{"formula": "FeRh2Ir5", "sg": "I4/mmm, No. 139", "xc": "DFT (r2SCAN)", "sizes of spin moments (with spin-orbit coupling, Fe) [μB]": 3.18}
{"formula": "CoIrCl6", "sg": "P1, No. 1", "xc": "r²SCAN+U+rVV10", "sizes of spin moments (with spin-orbit coupling, Co) [μB]": 2.63, "sizes of spin moments (with spin-orbit coupling, Ir) [μB]": 0.35, "net spin moment (with spin-orbit coupling) [μB per formula unit]": 2.26}
{"formula": "Ta3V(PO4)6", "sg": "P1, No. 1", "xc": "r²SCAN+U", "sizes of spin moments (with spin-orbit coupling, V) [μB]": 1.55, "net spin moment (with spin-orbit coupling) [μB per formula unit]": 2.00}
{"formula": "Rb4Ce3NpTe8", "sg": "R-3m", "xc": "r²SCAN+rVV10", "sizes of spin moments (with spin-orbit coupling, Ce) [μB]": 1.04, "sizes of spin moments (with spin-orbit coupling, Np) [μB]": 3.69, "net spin moment (with spin-orbit coupling) [μB per formula unit]": 6.86}
{"formula": "Sc3TaFe8", "sg": "R3m, No. 160", "xc": "DFT (r2SCAN)", "sizes of spin moments (with spin-orbit coupling, Ta) [μB]": 0.94, "sizes of spin moments (with spin-orbit coupling, Fe) [μB]": 2.47, "net spin moment (with spin-orbit coupling) [μB per formula unit]": 14.14}
{"formula": "CrAuAl2", "sg": "P4/mmm", "xc": "DFT (r2SCAN)", "sizes of spin moments (with spin-orbit coupling, Cr) [μB]": 3.00}
{"formula": "EuCdBi2", "sg": "I4/mmm", "xc": "r²SCAN+rVV10", "sizes of spin moments (with spin-orbit coupling, Eu) [μB]": 6.87}
{"formula": "NaTlPuF6", "sg": "P-31c, No. 163", "xc": "r²SCAN+U", "sizes of spin moments (with spin-orbit coupling, Pu) [μB]": 3.36, "net spin moment (with spin-orbit coupling) [μB per formula unit]": 3.86}
{"formula": "Na2LiPuBr6", "sg": "R3", "xc": "r²SCAN+U", "sizes of spin moments (with spin-orbit coupling, Pu) [μB]": 4.64, "net spin moment (with spin-orbit coupling) [μB per formula unit]": 4.86}
{"formula": "CrFeSb4", "sg": "P2/m", "xc": "DFT (r2SCAN)", "sizes of spin moments (with spin-orbit coupling, Cr) [μB]": 3.09, "sizes of spin moments (with spin-orbit coupling, Fe) [μB]": 1.52}
{"formula": "Mn2NiPtN", "sg": "P4/mmm", "xc": "DFT (r2SCAN)", "sizes of spin moments (with spin-orbit coupling, Mn) [μB]": 3.22}
{"formula": "K4PaPu3S8", "sg": "R-3m, No. 166", "xc": "r²SCAN+rVV10", "sizes of spin moments (with spin-orbit coupling, Pa) [μB]": 0.93, "sizes of spin moments (with spin-orbit coupling, Pu) [μB]": 4.72, "net spin moment (with spin-orbit coupling) [μB per formula unit]": 16.46}
{"formula": "Sr2MnTe3", "sg": "Pnma", "xc": "r²SCAN+rVV10", "sizes of spin moments (with spin-orbit coupling, Mn) [μB]": 4.26}
{"formula": "Hf2VPd", "sg": "P4/mmm", "xc": "DFT (r2SCAN)", "sizes of spin moments (with spin-orbit coupling, V) [μB]": 1.76}
{"formula": "YbOsB4", "sg": "Pbam, No. 55", "xc": "DFT (r2SCAN)", "sizes of spin moments (with spin-orbit coupling, Yb) [μB]": 0.23}
{"formula": "Co2(TeO3)F2", "sg": "Pnma, No. 62", "xc": "r²SCAN+U", "sizes of spin moments (with spin-orbit coupling, Co) [μB]": 2.61}